Formula, Space group, Functional, Remark, Result, observed
monoclinic V₃Ca₂Sr₃O₁₃, P2₁/m, r²SCAN+U, -, largest atom-resolved magnetic moment 0.87 μB; saturation magnetisation μ_0M_s 0.00 T; E(lowest non-FM order) − E(FM) -4 meV per magnetic atom, -
orthorhombic Ga₃W, Immm, r²SCAN, -, largest atom-resolved magnetic moment 0.44 μB; saturation magnetisation μ_0M_s 0.00 T; abs(P(EF)) 0.00 %; E(lowest non-FM order) − E(FM) -15.8 meV per magnetic atom, -
rhombohedral NaBi₇Sc₈B₁₆O₄₈, R3̄, r²SCANh, the magnetic order is undecided, largest atom-resolved magnetic moment 0.08 μB; saturation magnetisation μ_0M_s 0.03 T, -
triclinic Mn₅Pb₂O₁₂, P1̄, r²SCAN+U+rVV10, -, largest atom-resolved magnetic moment 2.64 μB; saturation magnetisation μ_0M_s 0.71 T; E(lowest non-FM order) − E(FM) 1 meV per magnetic atom, -
monoclinic CrGa₃O₆, P2₁/m, r²SCAN+U, -, largest atom-resolved magnetic moment 2.43 μB; saturation magnetisation μ_0M_s 0.00 T; E(lowest non-FM order) − E(FM) -1 meV per magnetic atom, -
TaFeCo, Imma, r²SCAN, the magnetic order is undecided, largest atom-resolved magnetic moment 2.38 μB; saturation magnetisation μ_0M_s 0.93 T; abs(P(EF)) 18 %; E(lowest non-FM order) − E(FM) 2 meV per magnetic atom, -
monoclinic Ti₄Ge₇TcF₃₂, Pm, r²SCAN+U+rVV10, the magnetic order is undecided, largest atom-resolved magnetic moment 3.38 μB; saturation magnetisation μ_0M_s 0.09 T; E(lowest non-FM order) − E(FM) 0.0 meV per magnetic atom, -
monoclinic Sn₈NiSr₇O₂₄, Pm, r²SCANh, the magnetic order is undecided, largest atom-resolved magnetic moment 1.62 μB; saturation magnetisation μ_0M_s 0.04 T; E(lowest non-FM order) − E(FM) 0.0 meV per magnetic atom, -
Pt2NiAl, P4/mmm, r²SCAN, -, largest atom-resolved magnetic moment 0.70 μB; saturation magnetisation μ_0M_s 0.18 T; abs(P(EF)) 52 %; E(lowest non-FM order) − E(FM) 13 meV per magnetic atom, -
orthorhombic Hg₂AuRh₂Mn₃, Pmm2, r²SCAN, -, largest atom-resolved magnetic moment 4.00 μB; saturation magnetisation μ_0M_s 0.00 T; abs(P(EF)) 0.00 %; E(lowest non-FM order) − E(FM) -22 meV per magnetic atom, -
triclinic Cd₇MoAs₁₅Se, P1, r²SCAN+rVV10, -, largest atom-resolved magnetic moment 1.93 μB; saturation magnetisation μ_0M_s 0.00 T; E(lowest non-FM order) − E(FM) -6 meV per magnetic atom, -
tetragonal NiZn₂CuS₄, I4̄2m, r²SCAN, -, largest atom-resolved magnetic moment 1.38 μB; saturation magnetisation μ_0M_s 0.00 T; E(lowest non-FM order) − E(FM) -72 meV per magnetic atom, -
TiCoZn2, I4/mmm, r²SCAN, -, largest atom-resolved magnetic moment 1.58 μB; saturation magnetisation μ_0M_s 0.00 T; abs(P(EF)) 0.00 %; E(lowest non-FM order) − E(FM) -219 meV per magnetic atom, -
cubic Fe₁₁Si₅, Pm3̄m, r²SCAN, the magnetic order is undecided, largest atom-resolved magnetic moment 2.81 μB; saturation magnetisation μ_0M_s 1.09 T; abs(P(EF)) 39 %; E(lowest non-FM order) − E(FM) 14 meV per magnetic atom, -
AgTiTa6S14, P63/m, r²SCAN, -, largest atom-resolved magnetic moment 0.45 μB; saturation magnetisation μ_0M_s 0.00 T; abs(P(EF)) 0.00 %; E(lowest non-FM order) − E(FM) -11 meV per magnetic atom, -
α-Fe2O3, R-3c, r²SCAN+U+rVV10, -, largest atom-resolved magnetic moment 3.88 μB; saturation magnetisation μ_0M_s 0.00 T; E(lowest non-FM order) − E(FM) -259.8 meV per magnetic atom, "ordered moment 5 μB (α, corundum, for Fe), saturation magnetisation 0.00327 T (hematite (α), 297 K, weak moment from spin canting)"
CoPdPt2, P4/mmm, r²SCAN, -, largest atom-resolved magnetic moment 2.34 μB; saturation magnetisation μ_0M_s 0.00 T; abs(P(EF)) 0.00 %; E(lowest non-FM order) − E(FM) -16 meV per magnetic atom, -
tetragonal FeAg₂Na₄Cl₈, I4/mmm, r²SCAN+rVV10, -, largest atom-resolved magnetic moment 3.56 μB; saturation magnetisation μ_0M_s 0.00 T; E(lowest non-FM order) − E(FM) -1 meV per magnetic atom, -
BaZr8Te9, P-6m2, r²SCAN, the magnetic order is undecided, largest atom-resolved magnetic moment 0.10 μB; saturation magnetisation μ_0M_s 0.01 T; abs(P(EF)) 48 %, -
Co3Sn2, Pnma, r²SCAN, the magnetic order is undecided, largest atom-resolved magnetic moment 1.63 μB; saturation magnetisation μ_0M_s 0.64 T; abs(P(EF)) 52 %; E(lowest non-FM order) − E(FM) 4 meV per magnetic atom, -
orthorhombic FeW₃B₃, Cmcm, r²SCAN, -, largest atom-resolved magnetic moment 1.59 μB; saturation magnetisation μ_0M_s 0.25 T; abs(P(EF)) 18 %; E(lowest non-FM order) − E(FM) 28 meV per magnetic atom, -
monoclinic Ir₂Mn, Cm, r²SCAN, -, largest atom-resolved magnetic moment 3.70 μB; saturation magnetisation μ_0M_s 0.00 T; abs(P(EF)) 0.00 %; E(lowest non-FM order) − E(FM) -328 meV per magnetic atom, -
triclinic BiMn₃IO₂₄Se₇, P1, HSE, the magnetic order is undecided, largest atom-resolved magnetic moment 2.56 μB; saturation magnetisation μ_0M_s 0.06 T; E(lowest non-FM order) − E(FM) -2 meV per magnetic atom, -
CuMn2AlO6, Ibca, r²SCAN+U, -, largest atom-resolved magnetic moment 3.37 μB; saturation magnetisation μ_0M_s 0.72 T; E(lowest non-FM order) − E(FM) -34 meV per magnetic atom, -